At the py-sc-fermi, on r²SCAN's energies with HSE06's band edges level, Nd2Hf2O7 [No. 227] shows an EF − EV at 700 K of 1.40 eV and a log10 valence-band hole density (cm⁻³, T = 700 K) of 10.7.

According to DFT-PBEsol, Sc2RuIn [No. 123] has a theoretical E_gap of 0.00 eV.

At the DFT (r2SCAN) level, the (102) face of YBi2O4Br [No. 123] (remark: on (102), next to Bi and O) shows a r2SCAN dissociative adsorption energy of H2 (adjacent fragments) of -0.29 eV.

According to DFT-PBEsol, HfTaAl6 [No. 123] has a formation enthalpy of -0.36 eV/atom.

According to DD-RSH-CAM with spin-orbit coupling, Zn5SeS4 [No. 119] has a theoretical E_gap of 3.62 eV.

At the DFT (r2SCAN) level, MAX-phase Ti2AlN shows a weighted surface energy of the Wulff shape of 2.093 J/m2, a Wulff area fraction of the main facet family of 44 %, a flatness of the equilibrium crystal shape of 1, an elongation of the Wulff shape of 1.29, a Wulff shape sphericity Ψ of 0.93 and an E_f of a 5 nm nanoparticle of -1.069 eV/atom.

According to DFT (r2SCAN), Ti3Co5 [No. 65] has a maximum local moment m_max of 1.93 μ_B, a saturation magnetic polarisation Js of 0.59 T, an absolute spin polarisation at the Fermi level of 54 % and an energy of the lowest non-ferromagnetic order relative to the ferromagnetic state of 38 meV per magnetic atom.

According to DFT (r2SCAN), Ti6ON5 [C2/m] has a theoretical E_gap of 0.00 eV.

According to DFT (r2SCAN), the (111) surface of La4AgTe3 [P2/c] has a surface energy γ of 0.66 J/m2.

At the DFT (r2SCAN) level, LuGa(BO3)2 [R-3] shows a B0 of 186 GPa.

At the DFT (r2SCAN) level, CaCd7O8 [No. 187] shows a B0 of 116 GPa.

According to DFT (r2SCAN), GaAl3N4 [Pm] has a volume per atom of 10.7 Å^3/atom.